Q: What does r2SCAN give for a (0001)-oriented surface of Fe2W Laves phase (W-terminated, with Fe beneath)?
A: The workfunction is 4.5 eV.

Q: What does r²SCAN+rVV10 give for the (110) surface of Cu2CdGeTe4 [I-42m] (ending in CdGeTe2 over Te)?
A: The workfunction is 5.2 eV.

Q: What does r2SCAN give for a (001)-oriented surface of Pd2UGe2 [I4/mmm] (U-terminated, with Ge beneath)?
A: The workfunction is 2.5 eV.

Task: estimate the r2SCAN result for the (01-11) surface of LiYCu2P2 [P-3m1] (ending in half a plane of Li over Cu).
Answer: workfunction 3.1 eV

Q: What does r2SCAN give for a (111)-oriented surface of AlMnRu2 [Fm-3m] (Ru-terminated, with Al beneath)?
A: The workfunction is 4.2 eV.

Task: estimate the r2SCAN result for a (10-10)-oriented surface of iridium trioxide (IrO3) [P6322] (terminated by half a layer of O, with IrO2 beneath).
Answer: workfunction 7.1 eV

Q: What does r2SCAN give for a (111)-oriented surface of AlCuPt2 [P4/mmm] (AlCuPt2-terminated, with AlCuPt2 beneath)?
A: The workfunction is 5.1 eV.

Q: What does r2SCAN give for a (110)-oriented surface of Tl3Gd [Pm-3m] (terminated by half a layer of Tl, with GdTl beneath)?
A: The workfunction is 3.8 eV.

Q: What does r2SCAN give for a (10-11)-oriented surface of InRu4Zr3 [R-3m] (Ru-terminated, with Zr, Ru, Zr, Ru and Zr beneath)?
A: The workfunction is 3.6 eV.

Task: estimate the r2SCAN result for a (001)-oriented surface of barium monosilicide (BaSi) [Cmcm] (terminated by half a layer of BaSi, with BaSi beneath).
Answer: workfunction 2.4 eV

Task: estimate the r2SCAN result for a (001)-oriented surface of YLa2Si2 [P4/mbm] (YSi2-terminated, with 2 La beneath).
Answer: workfunction 3.4 eV

Q: What does r2SCAN give for a (100)-oriented surface of CsCl-type ZnY (Y-terminated, with Zn beneath)?
A: The workfunction is 3.1 eV.